Simulation summary

Compound & Symmetry & System & Theory & Remark & Result \\
\hline
zinc blende BePo & - & neutral native Po interstitial, periodic cell with 32 atoms & SCAN+rVV10 & doubtful: the moment doesn't fit the electron count, so bands are partly filled on this k-mesh & total spin moment per cell 1.093 μ_B; max. atomic spin moment ms 0.138 μ_B \\
BaAlSnH & P3m1, #156 & - & vdW-DF-cx & doubtful: it includes the strain energy of another functional's geometry & formation energy from the elements -0.57 eV atom⁻¹ \\
Cs2CdGeS2O2 & C2, #5 & - & DFT (r2SCAN) & doubtful: the cell and its end members may not have kept one structure & mixing energy relative to Cs2CdGeO4 and Cs2CdGeS4 in the I-4 structure 48.15 meV per atom \\
YGe & Pnma, #62 & - & SevenNet-l3i5 (machine-learned potential) & - & atomic volume 23.0 Å3/atom \\